{"formula": "Sr(GdxY1−x)2O4 (x = 0.25)", "sg": "Pnma, #62", "case": "chemically disordered alloy", "xc": "r²SCAN", "average magnitude of the local Gd spin moment (atomic spheres) [Bohr magnetons]": 6.84}
{"formula": "MnxCo1−xPt3 (x = 0.25)", "sg": "Pm-3m, #221", "case": "chemically disordered alloy", "xc": "r²SCAN", "average magnitude of the local Co spin moment (atomic spheres) [Bohr magnetons]": 2.31, "average magnitude of the local Mn spin moment (atomic spheres) [Bohr magnetons]": 4.09, "average magnitude of the local Pt spin moment (atomic spheres) [Bohr magnetons]": 0.29}